At the PET-OMAD-S+D3(BJ) (machine-learned potential) level, cubic B$_{4}$Sb$_{3}$P [No. 215] shows an energy of mixing from BSb and BP in the F-43m structure of 72.35 meV/atom.